a-InGaZnO4, O atom (bonded to 2 Ga and 1 Zn; 2.60 Å from the defect) at an O vacancy (charge +2; the missing O was bonded to 3 In and 1 Ga; nearest metals In at 2.1 Å, Ga at 2.3 Å, In at 2.5 Å, In at 3.0 Å and Ga at 3.3 Å)
functional: LAK on r²SCAN geometries
remark: such values missed their lab check; a learned potential made the glass; includes a lasting rearrangement of the glass; the sign means little, as η is near 1
C_Q (e²qQ/h) of ¹⁷O: 4.03 MHz